dissociative ionization of gaseous ClF2 into ClF + F⁺ + 2 e⁻ by electron impact by r²SCAN-D4//ωB97X-D3(BJ) (remark: not checked against measurements) -> 0 K thermochemical threshold energy 18.82 eV
electron-induced heterolysis Ru(OAc)2 → Ru(OAc)⁺ + OAc⁻ in the gas phase by r²SCAN-D4//ωB97X-D3(BJ) (remark: not checked against measurements) -> 0 K thermochemical threshold energy 8.84 eV
gas-phase dissociative electron attachment e⁻ + InMe2(NH3) → InMe(NH3) + CH3⁻ by CCSD(T)//ωB97X-D3(BJ) (remark: not checked against measurements) -> 0 K thermochemical threshold energy 1.18 eV
dissociative electron attachment to gas-phase MoO2Cl(NH2) yielding Cl⁻ and MoO2(NH2) by CCSD(T)//ωB97X-D3(BJ) (remark: not checked against measurements; some of this molecule's thresholds have a large triples correction) -> 0 K thermochemical threshold energy 0.74 eV
gas-phase ion-pair formation e⁻ + TeMe(CF3) → TeMe⁺ + CF3⁻ + e⁻ by B2GP-PLYP-D3(BJ)//ωB97X-D3(BJ) (remark: not checked against measurements) -> 0 K thermochemical threshold energy 8.81 eV
the gas-phase dissociative ionization e⁻ + Se(NCO)2 → Se(NCO) + NCO⁺ + 2 e⁻ by B2GP-PLYP-D3(BJ)//ωB97X-D3(BJ) (remark: not checked against measurements) -> 0 K thermochemical threshold energy 14.26 eV
gas-phase ion-pair formation e⁻ + BMe(OH) → BMe⁺ + OH⁻ + e⁻ by ωB97M-V//ωB97X-D3(BJ) (remark: not checked against measurements) -> 0 K thermochemical threshold energy 12.16 eV
gas-phase dissociative ionization e⁻ + SiMe2(NHtBu) → SiMe2 + NHtBu⁺ (rearranged) + 2 e⁻ by ωB97M-V//ωB97X-D3(BJ) (remark: not checked against measurements) -> 0 K thermochemical threshold energy 7.97 eV